Computed values

compound; system; functional; remark; log10 of the defect diffusion coefficient in cm²/s at 100 °C, with the Fermi level at the CBM and trapping at charge 0; log10 of the defect diffusion coefficient in cm²/s at 200 °C, with the Fermi level at the CBM and trapping at charge 0; log10 of the defect diffusion coefficient in cm²/s at 300 °C, with the Fermi level at the CBM and trapping at charge 0; log10 of the defect diffusion coefficient in cm²/s at 400 °C, with the Fermi level at the CBM and trapping at charge 0
oxygen vacancy, amorphous InGaZnO4, 270 K/ps cooling; 168-atom supercell, sample 3; HISS + transition-state theory with r²SCAN prefactors; "a learned potential made the glass; not checked against measurements; corrected for the glass's own relaxation"; -31.9; -25.3; -20.9; -17.9